DFT results

Calculations on the vacancy-Sc pair (V_Ga–Sc_Ga) in GaN (charge 0, spin 3/2, about Cs symmetry, nucleus: Ga with 4 N at 1.93 to 1.94 Å, 1.94 Å from the atom with the most spin, mean of 2 alike) with r²SCAN on HSE06 geometries (remark: the isotropic part lacks core polarization; in a test radical the isotropic part was over 25% off the all-electron value) yield an isotropic ⁶⁹Ga hyperfine coupling a of -33.2 MHz and an axial ⁶⁹Ga hyperfine coupling b (A∥ = a + 2b) of 1.16 MHz.
With r²SCAN on HSE06 geometries, we obtain for a vacancy of P next to interstitial H in zinc-blende GaP (F-43m) (charge -1, spin 1/2, about Cs symmetry, nucleus: Ga with 1 H at 2.29 Å and 3 P at 2.39 to 2.40 Å, with the most spin) (remark: the isotropic part lacks core polarization; in a test radical the isotropic part was over 25% off the all-electron value) an isotropic ⁶⁹Ga hyperfine coupling a of 2301 MHz and an axial ⁶⁹Ga hyperfine coupling b (A∥ = a + 2b) of 73.8 MHz.
Calculations on the Mg-Ga pair (Mg_In–Ga_In) in c-In2O3 (charge 0, spin 1/2, on the In site with 6 O at a mean 2.18 Å and the In site with 6 O at a mean 2.19 Å, about C1 symmetry, nucleus: Ga with 6 O at 2.00 to 2.15 Å, part of the defect, 2.15 Å from the atom with the most spin) with r²SCAN on HSE06 geometries (remark: a lower, rearranged state exists; the isotropic part lacks core polarization; in a test radical the isotropic part was over 25% off the all-electron value) yield an isotropic ⁶⁹Ga hyperfine coupling a of -45.7 MHz and an axial ⁶⁹Ga hyperfine coupling b (A∥ = a + 2b) of -0.79 MHz.
Calculations on the Zn-Ti pair (Zn_Ga–Ti_Ga) in β-Ga2O3 (C2/m) (charge +1, spin 1/2, on the Ga site with 4 O at a mean 1.84 Å and the Ga site with 6 O at a mean 2.00 Å, about C1 symmetry, nucleus: Ga with 6 O at 1.93 to 2.07 Å, 2.04 Å from the atom with the most spin) with HSE06 hybrid DFT (remark: the isotropic part lacks core polarization) yield an isotropic ⁶⁹Ga hyperfine coupling a of -47.1 MHz and an axial ⁶⁹Ga hyperfine coupling b (A∥ = a + 2b) of -0.15 MHz.